## Ba2IrO6 (Fm-3m), neutral missing Ba atom, 72-site supercell
HSE06 results
electronic density of states near the Fermi level (within about 0.4 eV): 0.490 states/eV per atom

## CaRh6As4 (P-6m2)
MS0 results
electronic density of states near the Fermi level (within about 0.4 eV): 0.451 states/eV per atom

## TiNi2Si2 (I4/mmm)
LDA results
electronic density of states near the Fermi level (within about 0.4 eV): 0.696 states/eV per atom

## Ru4SiGe (Pmn21)
r²SCAN results
electronic density of states near the Fermi level (within about 0.4 eV): 0.784 states/eV per atom
mixing energy relative to Ru2Si and Ru2Ge in the Pnma structure: 7.317 meV per atom

## ZrMoCN (P3), neutral missing Mo atom (6-fold site), 36-site supercell
PBEsol results
electronic density of states near the Fermi level (within about 0.4 eV): 0.379 states/eV per atom

## HfZrPtTe6 (P3m1)
HSE06+D3(BJ) results
electronic density of states near the Fermi level (within about 0.4 eV): 0.174 states/eV per atom

## Pt7Cu (Fm-3m), Co atom occupying a Pt lattice site (next to 12 Pt), substitution level 1/28
r²SCAN results
electronic density of states near the Fermi level (within about 0.4 eV): 1.047 states/eV per atom
degree of spin polarisation around EF: -3.70 %
maximum atom-resolved spin moment: 2.284 μ_B

## SrNi2Zn3 (Cmcm)
TM results
electronic density of states near the Fermi level (within about 0.4 eV): 0.535 states/eV per atom

## Y6BiP2Te3 (P-1), neutral missing Y atom (next to 1 Bi, 2 P and 3 Te), 36-site supercell
r2SCAN+SOC results
remark: doubtful: the average over energy may be far from the value at the Fermi level itself, and can even change the other way
electronic density of states near the Fermi level (within about 0.4 eV): 0.316 states/eV per atom

## Cd3Sn4HgTe8 (C2/m)
TM results
electronic density of states near the Fermi level (within about 0.4 eV): 0.315 states/eV per atom

## RhCu3 (I4/mmm)
PBEsol results
electronic density of states near the Fermi level (within about 0.4 eV): 0.874 states/eV per atom

## scandium monotelluride (P63/mmc)
LDA results
electronic density of states near the Fermi level (within about 0.4 eV): 0.684 states/eV per atom

## YbCoIn5 (P4/mmm), Sn atom occupying an In lattice site (12-fold site), substitution level 1/20
HSE06 results
remark: doubtful
electronic density of states near the Fermi level (within about 0.4 eV): 0.334 states/eV per atom

## LaCuGa3 (Fmm2)
r2SCAN+D3(BJ)-ATM+SOC results
electronic density of states near the Fermi level (within about 0.4 eV): 0.303 states/eV per atom

## trigonal BaSi2 (P-3m1)
PBEsol results
electronic density of states near the Fermi level (within about 0.4 eV): 0.378 states/eV per atom

## Hf4RhCu (P4/mmm)
PBEsol results
electronic density of states near the Fermi level (within about 0.4 eV): 0.702 states/eV per atom

## Ta2Ru3Pd3 (Pmmm)
r²SCAN results
electronic density of states near the Fermi level (within about 0.4 eV): 0.675 states/eV per atom

## Hf2Zr2NbS10 (P3m1), neutral missing Zr atom (site 1 of 2), 45-site supercell
r2SCAN+D3(BJ) results
remark: doubtful: the cells may differ in a second way, such as a distortion that only some of them made, so their differences needn't come from the stated change
electronic density of states near the Fermi level (within about 0.4 eV): 0.111 states/eV per atom

## Cu2NiIn (Cmcm)
r²SCAN results
electronic density of states near the Fermi level (within about 0.4 eV): 0.417 states/eV per atom
mixing energy relative to Cu3In and Ni3In in the P63/mmc structure: -15.21 meV per atom

## La3Cu (Pnma), Lu atom occupying a La lattice site (15-fold site), substitution level 1/24
r2SCAN+SOC results
electronic density of states near the Fermi level (within about 0.4 eV): 1.164 states/eV per atom

## ZrCd (P4/nmm), neutral Cd-on-Zr antisite, 36-site supercell
LDA results
electronic density of states near the Fermi level (within about 0.4 eV): 0.739 states/eV per atom

## Ca2Rh4InSb3 (P-4m2), neutral Rh vacancy (site 2 of 3), 30-atom cell
r²SCAN results
electronic density of states near the Fermi level (within about 0.4 eV): 0.560 states/eV per atom

## TiCoSi (P31m), Rh atom occupying a Ti lattice site, substitution level 1/9
HSE06 results
electronic density of states near the Fermi level (within about 0.4 eV): 0.317 states/eV per atom

## NpIr2 (Fd-3m), Hf atom occupying a Np lattice site, substitution level 1/8
BEEF-vdW results
electronic density of states near the Fermi level (within about 0.4 eV): 1.849 states/eV per atom
degree of spin polarisation around EF: 61.13 %
total spin moment ms of the cell: 24.03 μ_B
maximum atom-resolved spin moment: 3.586 μ_B

## Zr2TaRh (P4/mmm), W atom occupying a Ta lattice site, substitution level 1/8
rev-vdW-DF2 results
electronic density of states near the Fermi level (within about 0.4 eV): 0.856 states/eV per atom

## rock-salt gallium(II) telluride, In atom occupying a Ga lattice site, substitution level 1/27
r2SCAN+SOC results
remark: doubtful
electronic density of states near the Fermi level (within about 0.4 eV): 0.458 states/eV per atom

## La6ZrO12 (R-3), neutral O interstitial, 38-atom cell
LDA results
electronic density of states near the Fermi level (within about 0.4 eV): 0.887 states/eV per atom

## tantalum metal (P63/mmc), substitutional Zr atom (16-fold site), substitution level 1/36
HSE12s results
electronic density of states near the Fermi level (within about 0.4 eV): 0.700 states/eV per atom

## CoF2 (Pa-3), neutral Co vacancy, 24-atom cell
r²SCAN results
remark: not the ground state; doubtful: the run may have ended in a false, metastable or unconverged electronic or spin state
electronic density of states near the Fermi level (within about 0.4 eV): 0.417 states/eV per atom

## La2Ag4ZnGa3 (P-4m2), neutral Ga-on-Ag antisite (site 1 of 3), 30-site supercell
PBEsol results
electronic density of states near the Fermi level (within about 0.4 eV): 0.597 states/eV per atom

## SrRh6As4 (P-6m2)
HSE03 results
electronic density of states near the Fermi level (within about 0.4 eV): 0.381 states/eV per atom

## CoGaSn (F-43m), Zn atom occupying a Ga lattice site, substitution level 1/8
LDA results
electronic density of states near the Fermi level (within about 0.4 eV): 0.713 states/eV per atom